Calculated properties

According to PBE0-D3(BJ) on a saddle from the learned potential OrbMol-v2, the bimolecular gas-phase exchange RuF₅ + Al(CH₃)₂Cl → RuClF₄ + Al(CH₃)₂F (remark: not checked against measurements; DFT didn't confirm this saddle) has a transition-state electronic energy relative to the separated reactants (quartet path, step 2 of 2) of -178.2 kJ/mol.